Computed values

1. SiO2 on Si(001) under 1.5% biaxial compression, Si atom (bonded to 3 O at 1.62 to 1.64 Å and 1 Si at 2.39 Å; 1.5 Å from the defect's centre; 1.3 Å into the amorphous SiO2 from the interface) at an O vacancy (charge 0; 2.7 Å into the amorphous SiO2 from the interface) in a stack: HSE06 ΔSCF (remark: atoms' shifts narrowly missed their lab check; one small model of the interface; the frozen core made Si's shifts 12% too large in test molecules) core-level Si 2p binding-energy shift (relative to the same atom without the defect) -0.62 eV
2. wurtzite BeO, B-on-Be substitution (B_{Be}), net spin moment: 1 μB for charge 0, 0 μB for charge -1: HISS (remark: one charge is never the lowest (negative U); such values missed their lab check) vertical emission energy if radiative (electron capture at charge 0) 0.69 eV, vertical photoionization energy (electron release from charge -1) 6.04 eV, vertical emission energy if radiative (hole capture at charge -1) 4.80 eV, vertical photoionization energy (hole release from charge 0) 10.15 eV
3. In-Ga-Zn oxide (amorphous, 2:3:1 metal atomic ratio), Ga atom (with a share of the trapped electrons; neighbours O at 1.93, 1.97, 2.04 and 2.25 Å; nearest metal Ga at 2.38 Å; 4.48 Å from the defect) at interstitial H (charge -1; as a hydroxyl; nearest metals Ga at 2.1 Å, Ga at 2.3 Å, In at 2.4 Å, Zn at 2.7 Å and Zn at 3.2 Å): HSE06 on r²SCAN geometries (remark: such values missed their lab check; a learned potential made the glass; the structure isn't a minimum in HSE06; metals trap two of the electrons, and in HSE06 such forms are almost never as stable as charge +1) quadrupole coupling C_Q of ⁷¹Ga -14.3 MHz, field-gradient asymmetry η 0.78
4. In-Ga-Zn oxide (amorphous, 1:2:1 metal atomic ratio), Ga atom (bonded to 4 O; 3.19 Å from the defect) at interstitial H (charge -1; as H on metal; nearest metals Ga at 1.6 Å, Zn at 2.6 Å, Ga at 2.8 Å, Zn at 2.9 Å and In at 3.0 Å): HSE06 on r²SCAN geometries (remark: such values missed their lab check; a learned potential made the glass; usually not the lowest form at this charge; includes a lasting rearrangement of the glass) quadrupole coupling C_Q of ⁷¹Ga 27.5 MHz
5. wurtzite ZnO (P63mc), Cu on Zn's site next to a vacancy of Zn, net spin 3 μB at charge 0 and 2 μB at charge -1: r2SCAN meta-GGA (remark: such values missed their lab check) relaxation energy (charge 0, from the geometry of charge -1) 0.24 eV, Huang Rhys factor (charge 0, from the geometry of charge -1) 4.7, effective phonon energy (charge 0, along the 0/-1 configuration coordinate) 21 meV, relaxation energy (charge -1, from the geometry of charge 0) 0.26 eV, Huang Rhys factor (charge -1, from the geometry of charge 0) 5.1, effective phonon energy (charge -1, along the 0/-1 configuration coordinate) 23 meV
6. amorphous In-Ga oxide (In:Ga = 1:5), O atom (bonded to 2 In and 1 Ga; 3.36 Å from the defect) at an O vacancy holding one H (charge +1; as H on metal; the missing O was bonded to 1 In and 2 Ga; nearest metals Ga at 1.7 Å, Ga at 1.8 Å, In at 2.6 Å, Ga at 3.3 Å and In at 3.7 Å): r2SCAN meta-GGA (remark: not checked against measurements; a learned potential made the glass; without the cell's charged background, about 0.2 eV higher per unit of positive charge; with the core hole its sign may differ) initial-state O 1s binding-energy shift (relative to its element's mean in the defect-free film) -0.41 eV, initial-state O 1s binding-energy shift (relative to the same atom without the defect) 0.05 eV
7. rutile SnO₂, Pt diffusing interstitially, path: the lowest for long-range travel along one line, charge +2: GGA-PBEsol (remark: not checked against measurements) migration barrier 1.11 eV, migration volume (positive if pressure raises the barrier) -0.7 Å³, slope of the migration barrier with tensile biaxial strain in the (001) plane -15 meV/%, slope of the migration barrier with tensile strain under uniaxial stress along [100] -3 meV/%
8. clean Cu(111), band of the umbrella of CH3 bonded to N (mixed with the antisymmetric deformation of CH3 bonded to Si; 2 modes per cell) at the reacting site after the step SiMe3(NMe2) → SiMe3* + NMe2*, 0.9 nm² surface cell: r²SCAN+rVV10 (remark: not checked against measurements; the product may have lower forms) infrared intensity (per cell, field normal to the surface) 0.6 km/mol
9. interstitial H in amorphous In-Sn oxide (In:Sn = 1:1), mean over sites: HSE06 hybrid DFT (remark: a learned potential made the glass; not checked against measurements; the RPA puts such levels lower in energy) transition level below conduction band (+1/-1, counting only the hydride at -1) -1.52 eV
10. Si dangling bond back-bonded to three Si atoms near the HfSiO₄/Si(001) interface, 0.5 Å into the Si from interface 2, the lower (001) face of Si against HfSiO4, total charge -1, reaction: Si-H → H in one of that atom's back bonds: r2SCAN meta-GGA (remark: one path at one site in one model; a carrier stays in the bands, so the reacting atoms have another charge; the same calculation in HSE06 missed its lab check) forward barrier 1.58 eV, reverse barrier 0.13 eV, reaction energy (final less initial state) 1.46 eV
11. gaseous 4-NCC6H4NH2, name: 4-aminobenzonitrile: binary-encounter-Bethe (BEB) theory on G0W0 levels//ωB97X-D3(BJ) (remark: not checked against measurements) total electron-impact ionization cross section at 10 eV 0.285 Å², total electron-impact ionization cross section at 12 eV 0.972 Å², total electron-impact ionization cross section at 15 eV 2.79 Å², total electron-impact ionization cross section at 20 eV 6.65 Å², total electron-impact ionization cross section at 30 eV 12.6 Å², total electron-impact ionization cross section at 50 eV 17.7 Å²
12. tetragonal SnO, Sn vacancy complexed with a F-on-O substitution (V_{Sn}–F_{O}), net charge -1 e: r2SCAN meta-GGA (remark: such values missed their lab check, which had only other elements) initial-state Sn 3d binding-energy shift from the perfect crystal (mean over 2 atoms 2.8 Å from the defect's centre) -0.16 eV, initial-state Sn 3d binding-energy shift from the perfect crystal (one atom 3.0 Å from the defect's centre) -0.02 eV, initial-state Sn 3d binding-energy shift from the perfect crystal (mean over 2 atoms 3.8 Å from the defect's centre, the lower in value of 2 sorts there) -0.46 eV, initial-state Sn 3d binding-energy shift from the perfect crystal (one atom 3.8 Å from the defect's centre, the higher in value of 2 sorts there) -0.12 eV, initial-state Sn 3d binding-energy shift from the perfect crystal (one atom 3.9 Å from the defect's centre) -0.13 eV, initial-state Sn 3d binding-energy shift from the perfect crystal (one atom 4.0 Å from the defect's centre) -0.33 eV
13. reaction 2 CoCp(CO)2(g) + 1/2 Si2Cl6(g) + 5/2 H2(g) → Co2Si(s) + 2 CpH(g) + 4 CO(g) + 3 HCl(g): ωB97M-V with measured sublimation enthalpies and rev-vdW-DF2's formation energy of the solid (remark: this method missed its lab check) reaction enthalpy at 298 K 0.58 eV
14. amorphous SiO₂ surface model (OH coverage = 4.1 nm⁻²), band of the Si-O stretch of OH bonded to Si (mixed with the Si-O stretch of O bonded to Ru and Si; the higher in wavenumber of 2 such; one mode per cell) at the reacting site after the step O-H* + O-Ru(EtCp)* → (O)2Ru* + EtCpH (earlier: Ru(EtCp)(dmpd) binds at O-H and loses dmpd as Hdmpd; dmpd = 2,4-dimethylpentadienyl), 1.5 nm² surface cell: rev-vdW-DF2 (remark: not checked against measurements; one small patch, and a learned potential made the glass; the product may have lower forms) infrared intensity (per cell, field normal to the surface) 1.9 km/mol
15. θ-TaN(0001), with a full layer of NH in the places of the next N, reaction N-TaCl4* + H → N-TaCl3* + HCl (ligand's removal by a hydrogen atom; following N-H* + TaCl5 → N-TaCl4* + HCl; the grafted Ta is bonded to one N of the surface), 0.89 nm² cell: RPBE//r²SCAN+rVV10 (remark: not checked against measurements; its electronic state is in doubt) activation barrier (from the adsorbed state) 0.08 eV, transition-state energy (relative to the separated reactants) 0.16 eV
16. reaction Ge(OH)F₂-GeH₃ + HF₂⁻ (Ge-Ge cleavage, aqueous, Ge cluster model), 3 extra explicit H2O, [etchant] = 1 M, associative alternative to the lowest pathway found: PBE0-D3(BJ)/SMD//B3LYP-D4 (remark: this method missed its lab check; rough, as a constrained structure stands in for a saddle; ωB97M-V's barriers for Ge and SiGe are far above those from measured etch rates) Gibbs energy barrier at 25 °C (largest rise from the reactants or any minimum reached first) 142.8 kJ/mol
17. m-HfO₂, La-on-Hf substitution complexed with a C-on-O substitution (La_{Hf}–C_{O}), charge +2, spin 1/2, on the O site with 3 Hf at a mean 2.08 Å, about C1 symmetry, nucleus: O with 3 Hf at 2.05 to 2.21 Å and 1 La at 2.44 Å, 2.94 Å from the atom with the most spin: DD-PBE0 on HSE06 geometries isotropic ¹⁷O hyperfine coupling a -8.04 MHz, axial ¹⁷O hyperfine coupling b (A∥ = a + 2b) -3.25 MHz, quadrupole coupling eQVzz/h of ¹⁷O 0.60 MHz, net spin on the atom (in its Voronoi cell) 0.028 electrons
18. HfZrO4 (Pc), F on O's site next to Ga on Hf's site, polar orthorhombic phase, Hf and Zr in alternate (001) planes, charge +1, spin 1/2, on the O site with 2 Hf and 1 Zr at a mean 2.11 Å, about C1 symmetry, nucleus: O with 1 Ga at 1.95 Å and 2 Zr at 2.05 to 2.20 Å, 2.76 Å from the atom with the most spin: PBEsol on HSE06 geometries (remark: a lower, rearranged state exists) isotropic ¹⁷O hyperfine coupling a -2.20 MHz, axial ¹⁷O hyperfine coupling b (A∥ = a + 2b) -7.65 MHz, quadrupole coupling eQVzz/h of ¹⁷O -2.87 MHz, net spin on the atom (in its Voronoi cell) 0.047 electrons
19. Ru(10-10) with 1.1 F per nm² on its terrace, etch step *RuO + *F → RuOF(g) (the Ru is an adatom, and takes F from the terrace), 0.92 nm² cell: RPBE//r²SCAN+rVV10 (remark: not checked against measurements; its electronic state is in doubt; r2SCAN+rVV10's magnetism here may be an artefact; the open-shell product is less sure) reaction energy (to the separated products) 4.69 eV, desorption energy of the gaseous product (from its lowest adsorbed form found) 5.01 eV
20. interstitial H in amorphous In-Ga-Mg oxide (In:Ga:Mg = 1:1:1), charge -1, as a hydroxyl whose O is bonded to Ga at 2.05 Å, Mg at 2.06 Å, Mg at 2.29 Å, In at 2.47 Å, with the next O 2.03 Å from H: r2SCAN meta-GGA (remark: a learned potential made the glass; this method's wavenumbers just missed their lab check) harmonic O-H stretch wavenumber 3601 cm-1, O-H bond length 0.971 Å, Bader charge of H 0.59 e
21. monoclinic ZrO₂ (P2₁/c, #14), Cl-on-O substitution complexed with a Ca-on-Zr substitution (Cl_{O}–Ca_{Zr}), charge 0, spin 1/2, on the O site with 3 Zr at a mean 2.09 Å, about C1 symmetry, nucleus: Zr with 6 O at 2.06 to 2.19 Å and 1 Cl at 2.48 Å, 4.42 Å from the atom with the most spin: DD-PBE0 on HSE06 geometries (remark: this charge is never the stable one; the isotropic part lacks core polarization) axial ⁹¹Zr hyperfine coupling b (A∥ = a + 2b) -0.71 MHz
22. AlH(dmap) adsorbed on Al-terminated Ni2Al3(10-11), dmap: 1-dimethylamino-2-propoxide: optB88-vdW//rev-vdW-DF2 (remark: the same calculation in rev-vdW-DF2 missed its lab check) formation energy (against Al(s), CH4(g), H2O(g), NH3(g) and H2(g)) 1.46 eV
23. acetic acid adsorbed on bare amorphous Al2O3, coverage 0.90 per nm², intact: r²SCAN+rVV10 (remark: one small patch, and a learned potential made the glass; at best metastable, as a reacted form is lower in r2SCAN+rVV10) shortest bond from adsorbate O to surface Al 1.89 Å, shortest hydrogen bond (O-H···O, from the adsorbate's H to the acceptor) 1.48 Å, largest change in O-H bond length on adsorption 0.085 Å, largest change in C-O bond length on adsorption -0.069 Å, largest change in C-C bond length on adsorption -0.017 Å
24. clean β-Si₃N₄(0001) slab, surface Si atom (bonded to 3 N, and to O of the adsorbate; 0.2 Å below the adsorbate-free surface's top heavy atom) beside intact adsorbed N2O, surface concentration Γ = 0.67 nm⁻²: r²SCAN on r²SCAN+rVV10 geometries (remark: the surface is metastable, as it has a lower form) Bader charge of Si (ground state) 3.08 e, Bader charge of Si (with the core hole, counting its charge) 3.00 e
25. reaction Al(CH3)3* → Al(CH3)2* + CH3* on Al/Ni-terminated NiAl(110) precovered with 3.0 (EtCp) per nm², supercell area of 1.64 nm²: optB88-vdW//rev-vdW-DF2 (remark: the same calculation in rev-vdW-DF2 missed its lab check on clean surfaces' barriers; it may split as it lands; the saddle has no imaginary mode on a rigid slab; the layer rearranges into a higher form than its reference, and a lower one may exist; the top lies below the separated reactants or products) activation barrier from the adsorbed reactant 0.70 eV
26. aqueous [Ag(CH2N5)(OH)]⁻, linear, singlet, ligand bound by 1 ring N; ligand, in any protonation state: 5-aminotetrazolate: ωB97M-V/SMD//B3LYP-D4 with no outer waters HOMO energy -8.619 eV, LUMO energy (may be a diffuse state) 0.904 eV, continuum solvation energy -265.8 kJ/mol, dipole moment (about the center of mass) 6.75 D
27. GaAs (F-43m), N on As's site at the As core of the 30° Shockley partial, Burgers vector 1/6⟨112⟩, line along ⟨110⟩, glide plane (111), core structure: glide set, with its core atoms paired along the line, one defect per 16.0 Å of line: HSE06 on r²SCAN geometries (remark: the same calculation in r2SCAN missed its lab check in Si; includes the potential of a charged line, which depends on the cell) binding energy to the dislocation (positive if they attract, Fermi level at mid-gap, charge -2 at the core and 0 in the bulk) 0.65 eV
28. 4H-polytype SiC(0001̄) with one H atom bonded to each outermost C, etch step (*Si)3CH + Br(g) → (*Si)3C• + HBr(g) (Br• taking H), 0.98 nm² supercell: r²SCAN+rVV10 (remark: this method missed its lab check on barriers; no saddle was found; on the hexagonally stacked one of this polytype's two terraces; semilocal DFT tends to lower or remove radicals' barriers; the gas has taken charge in one state, which semilocal DFT tends to put too low) activation barrier (from the adsorbed state) 1.31 eV
29. interstitial O near the a-ZrO₂/a-Al₂O₃ interface, at a depth of 2.7 Å in amorphous ZrO₂ from interface 1, bonded to 1 Al + 1 O for q = +2 and to 3 Al for q = -2: HSE06 hybrid DFT (remark: one site in one model; includes a wider rearrangement of the stack; the defect moves or rebonds away from this site; its depth differs with its charge; this method missed its lab check) effective correlation energy U (charge +1) 0.63 eV
30. gaseous PdCp2, name: bis(cyclopentadienyl)palladium: ωB97M-V//ωB97X-D3(BJ) (remark: a ground state's spin is unsure) electronic energy of the singlet relative to the triplet 0.07 eV
31. adsorbed Ti(CH₃)Cl₃ on Al-terminated Al₃Ti(110) carrying 10.7 pre-adsorbed C per nm², supercell area of 1.4 nm²: rev-vdW-DF2 (remark: the surface itself rearranges; the layer rearranges into a lower form than its reference; an adsorbed state may be short-lived; it may split as it lands; may include a further rebuilding of the surface) shortest bond from adsorbate Ti to surface Al 2.76 Å, shortest bond from adsorbate C to surface Al 2.10 Å, shortest bond from adsorbate Cl to surface Al 2.30 Å, Ti-C bond length within the adsorbate 2.37 Å, longest C-H bond length within the adsorbate 1.11 Å, longest Ti-Cl bond length within the adsorbate 2.50 Å
32. clean Ir(111), ordered monolayer of the phosphonic acid C12H27O3P (R-PO(OH)2 → RPO3* + H2, R = dodecyl), 3.93 molecules per square nanometre, with 1 in the computational cell: optB88-vdW on rev-vdW-DF2 geometries (remark: not checked against measurements; a thicker slab probably binds a little more strongly) reaction energy per molecule (from the uncoated surface and the gas, negative if favourable) -2.26 eV